DFT results

compound, symmetry, system, method, remark, result, lab value
In5 P2 Sb3, I4̄m2, -, SevenNet-0 (machine-learned potential), -, elastic stiffness constant C44 14.84 GPa; Voigt-Reuss-Hill Poisson ratio ν_VRH 0.359; empirically estimated Vickers hardness 1.897 GPa; polycrystalline P-wave velocity 3.328 km/s; shear sound speed (polycrystalline) 1.562 km/s; Debye temperature from elastic wave velocities 164.4 K, -
Ge1 Si1, R3̄m, -, GFN1-xTB (tight binding), doubtful: the gap is so narrow that the bands may be crossed or inverted, calculated Eg 0.12 eV, "Si0.5Ge0.5 (alloy, amorphous): optical gap 1.43 eV (film, hydrogenated a-Si,Ge:H, about 50 at.% Ge, magnetron sputtered, Tauc plot)"
S5 Se1 Sn6, Amm2, -, rev-vdW-DF2, doubtful: the gap is so narrow that the bands may be inverted, me* 0.21 m_0, -
Pt2 S3 Se3 V1, P3m1, -, rev-vdW-DF2, -, calculated density 7.314 g/cm3; average nearest-neighbour interatomic distance 2.456 Å; a-axis length 3.572 Å; lattice parameter c 15.90 Å; mean distance between the vanadium site and the 6 closest atoms 2.529 Å, -
Cd1 Mg1 O6 W2, R3, -, GGA-PBE, -, formation enthalpy -1.71 eV per atom, -
PtCo2GaAl2, Cmmm, -, GGA-PBE, -, calculated density 9.380 g/cm3; average nearest-neighbour interatomic distance 2.509 Å; a-axis length 4.024 Å; unit-cell edge length b 11.86 Å; lattice parameter c 3.240 Å; mean distance between the cobalt site and the 14 closest atoms 2.727 Å, -
Fe2 Ni3 Ru3, Pmmm, in the unit cell of Fe₂Co₃Ni₃, GGA-PBEsol, -, calculated Eg 0.00 eV, -
hexagonal germanium dioxide, -, -, GGA-PBEsol, -, E − E(P3121) 0.00 meV/atom, -
O8 Sn3 Ti1, Immm, -, GLLB-SC, -, calculated Eg 3.92 eV, -
B3 Ga3 N4 P2, P3m1, -, DFT-LDA, -, DOS near EF (about ±0.4 eV) 0.234 states/eV per atom, -
cubic double perovskite Ba₂AgO₆I, -, at 9 GPa, HSE, -, calculated Eg 0.90 eV, -
Ca3ZrOsO7, I4mm, -, optB88-vdW, -, calculated Eg 0.00 eV, -
Al1 Ga3 P4, P4̄3m, in the unit cell of AlIn₃P₄, DFT-LDA, -, orientationally averaged effective hole mass (harmonic average) 0.143 m_0, -
Br1 K1 O3, R3m, under +4.5% shear between [0001] and [112̄0], GW (G0W0@PBE), "doubtful: the step to a band edge, which was taken from another method's bands, may not hold here", calculated minimum direct energy gap 6.080 eV, -
As1 Bi1 F12 Li2, P1̄, -, HSE06@PBE, -, calculated Eg 4.95 eV, -
Ge2 Mg1 N4 Sn1, Cm, -, GGA-PBEsol, -, orientationally averaged effective hole mass (harmonic average) 0.802 m_0, -